Simulation summary

We ran DFT-r2SCAN on L21 SnPd$_{2}$Gd and found that its cell volume per atom is 19.6 Å³/atom.